Simulation summary

PBEsol (partly with r2SCAN force constants) + T-matrix and Boltzmann transport run on indium gallium zinc oxide (R3m), Fe interstitial (Fe_i), ordered structure, charge state +3, 5 unpaired electrons, phonon-carrier scattering neglected, defect concentration 1×10²⁰ cm⁻³, directionally averaged (remark: the same calculation in r2SCAN missed its lab check on dopants that give free carriers; the defect's scattering is probably a little low; leaves out scattering by the defect's spin or reorientation; the real, disordered material conducts heat much less well; probably a little high, from the phonon mesh) finished: relative reduction in κph (300 K) = 36 %, Δ(1/κ) at room temperature = 24 m K/kW
PBEsol (partly with r2SCAN force constants) + T-matrix and Boltzmann transport run on wurtzite GaN (P63mc), interstitial Cu, charge +1, no free-carrier scattering, 1e20 defects/cm³, averaged over directions (remark: the same calculation in r2SCAN missed its lab check on dopants that give free carriers; the defect's scattering is probably a little low) finished: relative reduction in κph (300 K) = 54 %, Δ(1/κ) at room temperature = 5.2 m K/kW
PBEsol (partly with r2SCAN force constants) + T-matrix and Boltzmann transport run on zinc-blende InAs (F-43m), Er on In's site, neutral, 1e20 defects/cm³ (remark: the same calculation in r2SCAN missed its lab check; the host's gap nearly or wholly closes in this functional) finished: relative reduction in κph (300 K) = 46 %, Δ(1/κ) at room temperature = 41 m K/kW
PBEsol (partly with r2SCAN force constants) + T-matrix and Boltzmann transport run on gallium phosphide, Ta incorporated on the Ga sublattice (Ta_Ga), charge q = 0, 2S = 2, n_def = 1×10²⁰ cm⁻³ (remark: the same calculation in r2SCAN missed its lab check; leaves out scattering by the defect's spin or reorientation; from a small supercell, whose images affect the defect strongly) finished: relative reduction in κph (300 K) = 65 %, Δ(1/κ) at room temperature = 20 m K/kW
r2SCAN + T-matrix and Boltzmann transport run on silicon, Pd substitutional (Pd_Si), neutral defects at 1e20 cm⁻³ (remark: this method missed its lab check; rough, as its electronic state depends on the k-points; rough, as an atom is too loosely held to be harmonic) finished: relative reduction in κph (300 K) = 81 %, Δ(1/κ) at room temperature = 26 m K/kW
PBEsol (partly with r2SCAN force constants) + T-matrix and Boltzmann transport run on aluminum nitride, Ag incorporated on the Al sublattice (Ag_Al), q = -2, defect density 1×10²⁰ cm⁻³, without phonon-carrier scattering, orientational average (remark: the same calculation in r2SCAN missed its lab check on dopants that give free carriers; the defect's scattering is probably a little low; from a small supercell, whose images affect the defect strongly) finished: relative reduction in κph (300 K) = 66 %, Δ(1/κ) at room temperature = 6.1 m K/kW
HSE06 (partly with r2SCAN force constants) + T-matrix and Boltzmann transport run on β-gallium oxide, H incorporated on the O sublattice (H_O), three-coordinate oxygen site bonded to two tetrahedral gallium atoms, defect charge +1, 1 × 10²⁰ defects per cm³, scattering by free carriers excluded, orientationally averaged (remark: the same calculation in r2SCAN missed its lab check on dopants that give free carriers; the defect's scattering is probably a little low; probably a little high, from the phonon mesh) finished: relative reduction in κph (300 K) = 8.2 %, Δ(1/κ) at room temperature = 5.5 m K/kW
r2SCAN + T-matrix and Boltzmann transport run on indium phosphide, phosphorus vacancies, q = +3, n_def = 1 × 10²⁰ cm⁻³, no scattering by free carriers (remark: this method missed its lab check on dopants that give free carriers; the defect's scattering is probably a little low; a lower structure may have been missed; this charge state may not be the stable one) finished: relative reduction in κph (300 K) = 76 %, Δ(1/κ) at room temperature = 48 m K/kW
r2SCAN + T-matrix and Boltzmann transport run on β-silicon carbide, Ga incorporated on the C sublattice (Ga_C), q = -1, n_def = 1 × 10²⁰ cm⁻³, no scattering by free carriers (remark: this method missed its lab check on dopants that give free carriers; the defect's scattering is probably a little low; may not be converged in the phonon mesh) finished: relative reduction in κph (300 K) = 58 %, Δ(1/κ) at room temperature = 2.7 m K/kW
PBEsol (partly with r2SCAN force constants) + T-matrix and Boltzmann transport run on bixbyite In₂O₃ (Ia-3), Er-on-In substitution, In(C2) site, charge q = 0, n_def = 1e20 cm⁻³ (remark: the same calculation in r2SCAN missed its lab check) finished: relative reduction in κph (300 K) = 4.5 %, Δ(1/κ) at room temperature = 3.7 m K/kW
HSE06 (partly with r2SCAN force constants) + T-matrix and Boltzmann transport run on zinc-blende aluminum phosphide (F-43m), Sb incorporated on the P sublattice (Sb_P), neutral defects at 1e20 cm⁻³ (remark: the same calculation in r2SCAN missed its lab check) finished: relative reduction in κph (300 K) = 57 %, Δ(1/κ) at room temperature = 13 m K/kW
HSE06 (partly with r2SCAN force constants) + T-matrix and Boltzmann transport run on zinc-blende Ge0.5Si0.5, Sb incorporated on the Si sublattice (Sb_Si), ordered structure, +1 charge state, defect concentration 1×10²⁰ cm⁻³, electron-phonon scattering neglected (remark: the same calculation in r2SCAN missed its lab check on dopants that give free carriers; the real, disordered material conducts heat much less well) finished: relative reduction in κph (300 K) = 58 %, Δ(1/κ) at room temperature = 10 m K/kW
HSE06 (partly with r2SCAN force constants) + T-matrix and Boltzmann transport run on cubic diamond (carbon), Nb substitutional (Nb_C), charge state -1, 2 unpaired electrons, free-carrier scattering neglected, defect concentration 1 × 10²⁰ cm⁻³ (remark: the same calculation in r2SCAN missed its lab check on dopants that give free carriers; leaves out scattering by the defect's spin or reorientation; from a small supercell, whose images affect the defect strongly) finished: relative reduction in κph (300 K) = 81 %, Δ(1/κ) at room temperature = 1.6 m K/kW
HSE06 (partly with r2SCAN force constants) + T-matrix and Boltzmann transport run on alpha-Al2O3 (R-3c), Co on Al's site, neutral, 1e20 defects/cm³, averaged over directions (remark: the same calculation in r2SCAN missed its lab check) finished: relative reduction in κph (300 K) = 6.1 %, Δ(1/κ) at room temperature = 1.7 m K/kW
r2SCAN + T-matrix and Boltzmann transport run on rutile SnO2 (P42/mnm), Sc on Sn's site, charge -1, no free-carrier scattering, 1e20 defects/cm³, averaged over directions (remark: this method missed its lab check on dopants that give free carriers; the defect's scattering is probably a little low) finished: relative reduction in κph (300 K) = 11 %, Δ(1/κ) at room temperature = 2.6 m K/kW
PBEsol (partly with r2SCAN force constants) + T-matrix and Boltzmann transport run on zinc-blende BP (F-43m), interstitial N, charge +1, no free-carrier scattering, 1e20 defects/cm³ (remark: the same calculation in r2SCAN missed its lab check on dopants that give free carriers; from a small supercell, whose images affect the defect strongly) finished: relative reduction in κph (300 K) = 65 %, Δ(1/κ) at room temperature = 3.7 m K/kW
PBEsol (partly with r2SCAN force constants) + T-matrix and Boltzmann transport run on zinc oxide, Ca incorporated on the Zn sublattice (Ca_Zn), defect charge q = 0, n_def = 1 × 10^20 cm^-3, orientation-averaged (remark: the same calculation in r2SCAN missed its lab check) finished: relative reduction in κph (300 K) = 18 %, Δ(1/κ) at room temperature = 4.9 m K/kW
r2SCAN + T-matrix and Boltzmann transport run on cubic BAs (F-43m), C on B's site, neutral, 1 unpaired electron, 1e20 defects/cm³ (remark: this method missed its lab check; leaves out scattering by the defect's spin or reorientation; rough, as its electronic state depends on the k-points; sensitive to a small gap between the defect's levels) finished: relative reduction in κph (300 K) = 84 %, Δ(1/κ) at room temperature = 3.7 m K/kW
r2SCAN + T-matrix and Boltzmann transport run on zinc-blende GaSb (F-43m), B on Ga's site, neutral, 1e20 defects/cm³ (remark: this method missed its lab check) finished: relative reduction in κph (300 K) = 29 %, Δ(1/κ) at room temperature = 11 m K/kW
r2SCAN + T-matrix and Boltzmann transport run on beta-silicon nitride, Sc incorporated on the Si sublattice (Sc_Si), q = -1, defect density 1×10²⁰ cm⁻³, without phonon-carrier scattering, orientational average (remark: this method missed its lab check on dopants that give free carriers; the defect's scattering is probably a little low; this method makes the pure crystal's conductivity far too high; a defect's relative effect may be much too large) finished: relative reduction in κph (300 K) = 61 %
PBEsol (partly with r2SCAN force constants) + T-matrix and Boltzmann transport run on c-boron nitride, O interstitial (O_i), q = -2, n_def = 1 × 10²⁰ cm⁻³, no scattering by free carriers (remark: the same calculation in r2SCAN missed its lab check on dopants that give free carriers; the defect's scattering is probably a little low) finished: relative reduction in κph (300 K) = 64 %, Δ(1/κ) at room temperature = 2.1 m K/kW
HSE06 (partly with r2SCAN force constants) + T-matrix and Boltzmann transport run on MgO (Fm-3m), C on O's site, neutral, 2 unpaired electrons, 1e20 defects/cm³ (remark: the same calculation in r2SCAN missed its lab check; leaves out scattering by the defect's spin or reorientation; the change in the bonds probably reaches beyond the atoms calculated) finished: relative reduction in κph (300 K) = 16 %, Δ(1/κ) at room temperature = 3.5 m K/kW
PBEsol (partly with r2SCAN force constants) + T-matrix and Boltzmann transport run on gallium arsenide, H interstitial (H_i), q = -1, n_def = 1 × 10²⁰ cm⁻³, no scattering by free carriers (remark: the same calculation in r2SCAN missed its lab check on dopants that give free carriers; the defect's scattering is probably a little low; from a small supercell, whose images affect the defect strongly) finished: relative reduction in κph (300 K) = 44 %, Δ(1/κ) at room temperature = 22 m K/kW